Q: What does DFT-PBEsol give for Si2CGe [R3m]?
A: The Fermi-level density of states is 0.218 states/eV per atom and the mean Fermi velocity ⟨v_F⟩ is 7.278 10⁵ m/s.

Q: What does LDA (VWN) give for orthorhombic nickel monosilicide [No. 59]?
A: The Fermi-level density of states is 0.272 states/eV per atom and the mean Fermi velocity ⟨v_F⟩ is 5.897 10⁵ m/s.